{"formula": "Si5CGe4", "sg": "I-4m2", "case": "+2% biaxial strain in the (001) plane", "xc": "DFT-PBE", "theoretical E_gap [eV]": 0.00}
{"formula": "Hg2Cd5SeTe6", "sg": "Imm2, No. 44", "case": "(001) biaxial strain, ε∥ = +3%, ε⊥ = 0", "xc": "PET-OMAD-S+D3(BJ) (machine-learned potential)", "ΔE vs. the undeformed cell [meV/atom]": 16.29, "average in-plane stress (σxx + σyy)/2 (tensile > 0) [GPa]": 2.535}
{"formula": "ZnCoPb2Se4", "sg": "P4/mmm, No. 123", "xc": "revTPSS", "remark": "doubtful", "magnetization M [μB/atom]": 0.18}
{"formula": "Fe", "sg": "I4/mmm, No. 139", "case": "[110]–[001] shear strain: +3.38%", "xc": "DFT-PBE", "theoretical E_gap [eV]": 0.00, "experimental value": "unstrained Fe (Im-3m): band gap = 0 eV (a metal, no gap)"}